DFT results

crystal, space group, system, method, remark, result
TiCuGa2, P4/mmm, (211) surface, r2SCAN, -, vacuum work function 4.25 eV
ordered Sb2Se0.75S2.25, P-1, -, HSE06, -, HSE06 mean in-plane hole mass 0.74 m_e
Pb4Zr3TiO12, Pm, -, r2SCANh, without LO-TO splitting, highest phonon wavenumber at q = 0 (without LO–TO splitting) 785 1/cm
(0001) rhombohedral Sb2Se3 surface, R-3m, -, r2SCAN+D4, -, E_surf 0.13 J/m2